Simulation summary

r2SCAN+rVV10 predicts that monoclinic K2Ho2PaS6 (C2/m, monoclinic) has a dNN(Ho–S) of 2.73 Å, a dNN(Pa–S) of 2.73 Å and a dNN(K–S) of 3.19 Å.